| compound | case | theory | remark | result |
|---|---|---|---|---|
| Ge(100)-(2×1), with one H on each dimer atom | etch step (*Ge)2(*GeH)Ge(OCH3) + H2O(g) → (*Ge)2Ge(OCH3)(OH) + *GeH2 (H2O breaking the Ge-Ge dimer bond), 1.28 nm² cell | transition-state theory on rev-vdW-DF2//r2SCAN+rVV10 | r2SCAN+rVV10 missed its lab check on barriers | log10 of the rate of crossing the barrier in s⁻¹ (from the gas at 1 Torr, per free site, 25 °C) -10.6; log10 of the rate of crossing the barrier in s⁻¹ (from the gas at 1 Torr, per free site, 250 °C) -4.8; log10 of the rate of crossing the barrier in s⁻¹ (from the gas at 1 Torr, per free site, 600 °C) -1.6; log10 of the rate constant of crossing the barrier in s⁻¹ (from the adsorbed state, 25 °C) -6.9; log10 of the rate constant of crossing the barrier in s⁻¹ (from the adsorbed state, 250 °C) 1.2; log10 of the rate constant of crossing the barrier in s⁻¹ (from the adsorbed state, 600 °C) 5.6 |
| Si(100)-(2×1) slab fully Cl-capped at the dimers, one Cl per dimer atom | etch step (*O)2(*SiCl)SiCl + Cl(g) → (*O)2SiCl2 + *SiCl• (Cl• breaking the Si-Si dimer bond; O inserted in two of its back bonds), surface unit cell of 1.18 nm² | transition-state theory on r2SCAN+rVV10 | this method missed its lab check on barriers; a lower path may exist; semilocal DFT tends to lower or remove radicals' barriers; without the halogen atom's spin-orbit coupling | log10 of the rate of crossing the barrier in s⁻¹ (from the gas at 1 Torr, per free site, 25 °C) 3.3; log10 of the rate of crossing the barrier in s⁻¹ (from the gas at 1 Torr, per free site, 250 °C) 3.8; log10 of the rate of crossing the barrier in s⁻¹ (from the gas at 1 Torr, per free site, 600 °C) 4.0 |
| α-cristobalite SiO2(101) with 4.9 single silanols per nm² | reaction O-H* + SnBr4 → O-SnBr3* + HBr (first ligand exchange), 1.63 nm² cell | transition-state theory on HSE06-D3(BJ)//r2SCAN+rVV10 with a ωB97M-V cluster correction | r2SCAN+rVV10 missed its lab check on barriers; the products lie above the transition state | log10 of the rate of crossing the barrier in s⁻¹ (from the gas at 1 Torr, per free site, 100 °C) -4.2; log10 of the rate of crossing the barrier in s⁻¹ (from the gas at 1 Torr, per free site, 200 °C) -3.6; log10 of the rate of crossing the barrier in s⁻¹ (from the gas at 1 Torr, per free site, 300 °C) -3.2; log10 of the rate of crossing the barrier in s⁻¹ (from the gas at 1 Torr, per free site, 400 °C) -2.8; log10 of the rate constant of crossing the barrier in s⁻¹ (from the adsorbed state, 100 °C) -0.4; log10 of the rate constant of crossing the barrier in s⁻¹ (from the adsorbed state, 200 °C) 2.1 |
| pristine GaAs(110) surface | reaction MeOH → OMe* + H* (dissociative adsorption), surface cell area 1.35 nm² | transition-state theory on RPBE//r2SCAN+rVV10 | r2SCAN+rVV10 missed its lab check on barriers | log10 of the rate of crossing the barrier in s⁻¹ (from the gas at 1 Torr, per free site, 100 °C) -11.5; log10 of the rate of crossing the barrier in s⁻¹ (from the gas at 1 Torr, per free site, 200 °C) -8.8; log10 of the rate of crossing the barrier in s⁻¹ (from the gas at 1 Torr, per free site, 300 °C) -6.9; log10 of the rate of crossing the barrier in s⁻¹ (from the gas at 1 Torr, per free site, 400 °C) -5.6; log10 of the rate constant of crossing the barrier in s⁻¹ (from the adsorbed state, 100 °C) -3.5; log10 of the rate constant of crossing the barrier in s⁻¹ (from the adsorbed state, 200 °C) -0.1 |
| β-Si<sub>3</sub>N<sub>4</sub>(0001) with respective NH<sub>2</sub> and NH surface densities of 6.0 and 6.0 nm⁻² | reaction N-Zr(C5H5)(NH2)2* + NH3 → N-Zr(NH2)3* + CpH (co-reactant's ligand exchange; following N-H* + ZrCp(NMe2)3 → N-Zr(C5H5)(NMe2)2* + HNMe2 and then N-Zr(C5H5)(NMe2)2* + NH3 → N-Zr(C5H5)(NH2)(NMe2)* + HNMe2 and then N-Zr(C5H5)(NH2)(NMe2)* + NH3 → N-Zr(C5H5)(NH2)2* + HNMe2; the grafted Zr is bonded to one NH of the surface), 1.50 nm² surface cell | transition-state theory on rev-vdW-DF2//r2SCAN+rVV10 | r2SCAN+rVV10 missed its lab check on barriers; a higher saddle may lie on the way | log10 of the rate of crossing the barrier in s⁻¹ (from the gas at 1 Torr, per free site, 100 °C) -13.4; log10 of the rate of crossing the barrier in s⁻¹ (from the gas at 1 Torr, per free site, 200 °C) -10.0; log10 of the rate of crossing the barrier in s⁻¹ (from the gas at 1 Torr, per free site, 300 °C) -7.7; log10 of the rate of crossing the barrier in s⁻¹ (from the gas at 1 Torr, per free site, 400 °C) -6.1; log10 of the rate constant of crossing the barrier in s⁻¹ (from the adsorbed state, 100 °C) -9.7; log10 of the rate constant of crossing the barrier in s⁻¹ (from the adsorbed state, 200 °C) -4.6 |
| Si<sub>0.5</sub>Ge<sub>0.5</sub>(100)-(2×1), with one Cl on each dimer atom | etch step (*Si)GeCl3 + Cl(g) → *Si• + GeCl4(g) (Cl• breaking the last Ge-Si back bond, from the Ge side; once the site has reacted with 2 Cl2), initial first coordination shell of one Ge: Cl at 2.17, 2.17, 2.17 Å and Si at 2.52 Å, in-plane cell area 1.22 nm² | transition-state theory on HSE06-D3(BJ)//r2SCAN+rVV10 with a CCSD(T) cluster correction | this method missed its lab check on barriers; includes the strain of a crowded layer; one random arrangement of the alloy; semilocal DFT tends to lower or remove radicals' barriers; without the halogen atom's spin-orbit coupling | log10 of the rate of crossing the barrier in s⁻¹ (from the gas at 1 Torr, per free site, 25 °C) -4.2; log10 of the rate of crossing the barrier in s⁻¹ (from the gas at 1 Torr, per free site, 250 °C) -0.6; log10 of the rate of crossing the barrier in s⁻¹ (from the gas at 1 Torr, per free site, 600 °C) 1.3 |
| H-terminated 4H-SiC(0001) with bilayer steps | reaction AlCH3(g) + H* → AlH(CH3)* (insertion in a surface bond) at a surface C atom at a step's edge, surface cell area 2.62 nm² | transition-state theory on r2SCAN+rVV10 | not checked against measurements; a barrierless path may exist | log10 of the rate of crossing the barrier in s⁻¹ (from the gas at 1 Torr, per free site, 1100 °C) 0.3; log10 of the rate of crossing the barrier in s⁻¹ (from the gas at 1 Torr, per free site, 1350 °C) 0.8; log10 of the rate of crossing the barrier in s⁻¹ (from the gas at 1 Torr, per free site, 1600 °C) 1.3 |
| fluorinated monoclinic HfO<sub>2</sub>(-111) surface at a F coverage of 18.3 nm⁻² | ligand transfer F* + SiFCl3 → Cl* + SiF2Cl2, which hands Cl to a top Hf atom (originally bonded to 5 F and 3 O), surface unit cell of 1.31 nm² | transition-state theory on HSE06-D3(BJ)//r2SCAN+rVV10 | r2SCAN+rVV10 missed its lab check on barriers; the barrier may be largely the molecule's release from another site; the products lie above the transition state; the starting site has a lower form; the surface is metastable, as it has a lower form | log10 of the rate of crossing the barrier in s⁻¹ (from the gas at 1 Torr, per free site, 150 °C) -7.0; log10 of the rate of crossing the barrier in s⁻¹ (from the gas at 1 Torr, per free site, 250 °C) -5.7; log10 of the rate of crossing the barrier in s⁻¹ (from the gas at 1 Torr, per free site, 350 °C) -4.8; log10 of the rate constant of crossing the barrier in s⁻¹ (from the adsorbed state, 150 °C) -2.3; log10 of the rate constant of crossing the barrier in s⁻¹ (from the adsorbed state, 250 °C) 0.4; log10 of the rate constant of crossing the barrier in s⁻¹ (from the adsorbed state, 350 °C) 2.2 |
| Ge(001)-2x1:Cl | reaction Ge2H6(g) + Cl* → GeH3* + GeH3Cl(g) (exchange with a surface group; the two bonds swap partners) at a surface Sn atom next to Ge, surface cell area 2.56 nm² | transition-state theory on ωB97M-V//r2SCAN+rVV10 | not checked against measurements; other bonds change too | log10 of the rate of crossing the barrier in s⁻¹ (from the gas at 1 Torr, per free site, 300 °C) -10.2; log10 of the rate of crossing the barrier in s⁻¹ (from the gas at 1 Torr, per free site, 400 °C) -8.3; log10 of the rate of crossing the barrier in s⁻¹ (from the gas at 1 Torr, per free site, 500 °C) -6.8; log10 of the rate constant of crossing the barrier in s⁻¹ (from the adsorbed state, 300 °C) -2.2; log10 of the rate constant of crossing the barrier in s⁻¹ (from the adsorbed state, 400 °C) 0.3; log10 of the rate constant of crossing the barrier in s⁻¹ (from the adsorbed state, 500 °C) 2.1 |
| clean GaSb(110) surface | reaction H2Se(g) → SeH* + H* (dissociative adsorption; SeH goes to the Ga atom and H to the Sb atom) at two bonded surface atoms (bare Ga and bare Sb), surface cell area 1.58 nm² | transition-state theory on rev-vdW-DF2//r2SCAN+rVV10 | r2SCAN+rVV10 missed its lab check on barriers | log10 of the rate of crossing the barrier in s⁻¹ (from the gas at 1 Torr, per free site, 400 °C) 1.2; log10 of the rate of crossing the barrier in s⁻¹ (from the gas at 1 Torr, per free site, 550 °C) 1.5; log10 of the rate of crossing the barrier in s⁻¹ (from the gas at 1 Torr, per free site, 700 °C) 1.6; log10 of the rate constant of crossing the barrier in s⁻¹ (from the adsorbed state, 400 °C) 7.1; log10 of the rate constant of crossing the barrier in s⁻¹ (from the adsorbed state, 550 °C) 8.2; log10 of the rate constant of crossing the barrier in s⁻¹ (from the adsorbed state, 700 °C) 8.9 |
| clean Ni(111) | etch step SF6(g) → 3 F (each on 1 Ni) + SF3 (near the surface, with no covalent bond to it), where the SF3 is held as a cation (SF6 breaking its S-F bond), surface unit cell of 0.83 nm² | transition-state theory on r2SCAN+rVV10 | not checked against measurements | log10 of the rate of crossing the barrier in s⁻¹ (from the gas at 1 Torr, per free site, 25 °C) 3.0; log10 of the rate of crossing the barrier in s⁻¹ (from the gas at 1 Torr, per free site, 250 °C) 3.4; log10 of the rate of crossing the barrier in s⁻¹ (from the gas at 1 Torr, per free site, 600 °C) 3.9; log10 of the rate constant of crossing the barrier in s⁻¹ (from the adsorbed state, 25 °C) 9.0; log10 of the rate constant of crossing the barrier in s⁻¹ (from the adsorbed state, 250 °C) 11.0; log10 of the rate constant of crossing the barrier in s⁻¹ (from the adsorbed state, 600 °C) 12.1 |